DFT results

Task: estimate the r2SCAN+rVV10 result for C11H19N3O6 (space group P-1).
Answer: minimum H–O interatomic distance 0.98 Å, minimum H–N interatomic distance 1.05 Å, minimum C–H interatomic distance 1.08 Å, minimum C–O interatomic distance 1.25 Å, minimum C–N interatomic distance 1.33 Å and dNN(C–C) 1.39 Å

Q: What does DFT-r2SCAN give for TaCuZnGa (space group Pmmm)?
A: The minimum Cu–Zn interatomic distance is 2.69 Å and the minimum Ta–Ga interatomic distance is 2.69 Å.

Task: estimate the r2SCAN+rVV10 result for C12H14I2N2 (space group P21/c).
Answer: minimum C–H interatomic distance 1.08 Å, minimum C–N interatomic distance 1.35 Å, dNN(C–C) 1.37 Å and minimum H–I interatomic distance 2.84 Å

Task: estimate the DFT-r2SCAN result for Ca3PbH2 (space group No. 63).
Answer: minimum Ca–H interatomic distance 2.23 Å and minimum Ca–Pb interatomic distance 3.33 Å

Q: What does r2SCAN+rVV10 give for Ba2MgZrS5 (space group Cmc21)?
A: The minimum Mg–S interatomic distance is 2.36 Å, the minimum Zr–S interatomic distance is 2.47 Å and the minimum Ba–S interatomic distance is 3.04 Å.

Task: estimate the DFT-r2SCAN result for Sr2Ca5Al2 (space group Cmce).
Answer: dNN(Al–Al) 2.62 Å, minimum Ca–Al interatomic distance 3.22 Å and minimum Sr–Ca interatomic distance 4.15 Å

Task: estimate the DFT-r2SCAN result for Ba2CuAu6In (space group No. 12).
Answer: minimum Cu–Au interatomic distance 2.53 Å, minimum Au–In interatomic distance 2.71 Å and minimum Ba–Au interatomic distance 3.47 Å

Q: What does r2SCAN+rVV10 give for Fr3SiSe3 (space group C2/m)?
A: The minimum Si–Se interatomic distance is 2.30 Å and the minimum Fr–Se interatomic distance is 3.57 Å.

Task: estimate the DFT-r2SCAN result for CoNi3 (space group I4/mmm).
Answer: minimum Co–Ni interatomic distance 2.45 Å and dNN(Ni–Ni) 2.45 Å

Q: What does DFT-r2SCAN give for Tb4Co3Ga16 (space group No. 123)?
A: The minimum Co–Ga interatomic distance is 2.37 Å, the dNN(Ga–Ga) is 2.52 Å and the minimum Tb–Ga interatomic distance is 2.97 Å.

Task: estimate the DFT-r2SCAN result for La2AuAl (space group No. 123).
Answer: minimum La–Au interatomic distance 3.26 Å and minimum La–Al interatomic distance 3.32 Å

Q: What does DFT-r2SCAN give for Ca5Au6In (space group Immm)?
A: The minimum Ca–Au interatomic distance is 3.04 Å and the minimum Au–In interatomic distance is 3.10 Å.

Task: estimate the DFT-r2SCAN result for PdTi2S4 (space group Fd-3m).
Answer: minimum Pd–S interatomic distance 2.33 Å and minimum Ti–S interatomic distance 2.45 Å

Task: estimate the DFT-r2SCAN result for ZrNbMn (space group No. 107).
Answer: minimum Nb–Mn interatomic distance 2.66 Å and minimum Zr–Nb interatomic distance 3.00 Å

Q: What does r2SCAN+rVV10 give for EuBr2 (space group P-3m1)?
A: The minimum Eu–Br interatomic distance is 3.02 Å.

Q: What does DFT-r2SCAN give for Ba2ZnPtO6 (space group No. 225)?
A: The minimum Pt–O interatomic distance is 1.96 Å, the minimum Zn–O interatomic distance is 2.09 Å and the minimum Ba–O interatomic distance is 2.86 Å.

Q: What does DFT-r2SCAN give for LaYC4 (space group No. 12)?
A: The dNN(C–C) is 1.29 Å, the minimum Y–C interatomic distance is 2.46 Å and the minimum La–C interatomic distance is 2.63 Å.

Q: What does DFT-r2SCAN give for ScTiZn2 (space group No. 123)?
A: The minimum Sc–Zn interatomic distance is 2.80 Å and the minimum Ti–Zn interatomic distance is 2.80 Å.

Task: estimate the DFT-r2SCAN result for Rb6IF12 (space group No. 148).
Answer: minimum I–F interatomic distance 2.00 Å and minimum Rb–F interatomic distance 2.64 Å

Task: estimate the DFT-r2SCAN result for HfTiMn (space group Imma).
Answer: minimum Ti–Mn interatomic distance 2.65 Å and minimum Hf–Mn interatomic distance 3.07 Å

Q: What does r2SCAN+rVV10 give for C14H10BrMnN2O3S (space group P-1)?
A: The minimum Mn–Br interatomic distance is 2.55 Å.

Q: What does DFT-r2SCAN give for Mg4ZnTa3N8 (space group R-3m)?
A: The minimum Ta–N interatomic distance is 2.11 Å, the minimum Mg–N interatomic distance is 2.17 Å and the minimum Zn–N interatomic distance is 2.20 Å.

Q: What does DFT-r2SCAN give for HfNi6Si4 (space group P-6m2)?
A: The minimum Ni–Si interatomic distance is 2.23 Å and the minimum Hf–Si interatomic distance is 2.81 Å.

Task: estimate the r2SCAN+U result for KMnF3 (space group Pnma).
Answer: minimum Mn–F interatomic distance 2.11 Å and minimum K–F interatomic distance 2.72 Å